FeGa2S5 in P2_1 by r²SCAN+rVV10 => calculated least direct gap 1.16 eV
LaMg2GaO5 in P2_1/c by r2SCAN => calculated band gap 3.99 eV
Sr3Co2O5Br2 in C2 by r²SCAN+U+rVV10 => density 4.60 g/cm³, energy above competing phases 57 meV/atom
AuGeNbO5 in P3 by r2SCAN => density 7.68 g/cm³, energy above competing phases 88 meV/atom, cohesive energy 5.36 eV/atom
Ba4TiAs4 in P-43n, (211) surface by r2SCAN (remark: may be polar) => surface energy 0.77 J/m2
NiRuTaTe2 in P2_1/m by r²SCAN+rVV10 => formation energy -0.34 eV/atom
ScNiSi3 in Cmmm by r2SCAN => calculated band gap 0.00 eV
Be2SiC2 in P-4m2 by HSE06 => calculated band gap 1.54 eV
Ru3Bi5 in Cmce by r²SCAN+rVV10 => density 10.79 g/cm³, energy above competing phases 61 meV/atom, cohesive energy 4.04 eV/atom, states at Fermi level 0.46 per eV per atom
Ag2HfIrO5 in C2/m by r2SCAN (remark: the magnetic order is undecided) => largest atomic moment 0.47 μB, magnetisation 0.00 T, lead of parallel spins over the best other order 0.0 meV per magnetic atom
KInTe2 in I4/mcm by r²SCAN+rVV10 => net magnetic moment 0.00 μB/atom
Sr3VO5 in Pcca by r²SCAN+U => formation energy -3.01 eV/atom
Fe4Ge3 in P-3m1 by r2SCAN (remark: the magnetic order is undecided) => largest atomic moment 2.46 μB, magnetisation 0.01 T, size of the spin polarisation at Fermi level 4 %, lead of parallel spins over the best other order -17 meV per magnetic atom
BaCdSbCl(201) surface in P4/nmm by r2SCAN => surface energy 0.44 J/m2
zirconia in Pca2_1 by r2SCAN => formation energy -3.73 eV/atom; vs experiment: ZrO2 (phase not stated): formation enthalpy = -1090 kJ/mol, or -3.78 eV/atom (298 K)
TiMo in Pm-3m by r2SCAN => volume 15.7 Å³/atom
O3-NaRhO2 by r2SCAN => shear modulus 76 GPa, Young's modulus 192 GPa
TiNbCrMnNi in P4/nmm by r2SCAN => formation energy -0.13 eV/atom
SmPtGeBr7 in C2/m by r²SCAN+rVV10 (remark: 4f moments left out) => net magnetic moment 0.00 μB/atom
MgNb2RuSe6 in P2/m by r²SCAN+rVV10 (remark: the magnetic order is undecided) => net magnetic moment 0.00 μB/atom
NaLaRe2O6 in Pmc21 by HSE06 => calculated least direct gap 2.54 eV, density 8.65 g/cm³, energy above competing phases 77 meV/atom
Mg7FeV6O14 in P-1 by r²SCAN+U => formation energy -2.54 eV/atom
NaScGaZr2N5 in P3m1 by r2SCAN => formation energy -1.48 eV/atom
Nb4VSe8 in P6_3/mmc by r²SCAN+rVV10 => volume 20.4 Å³/atom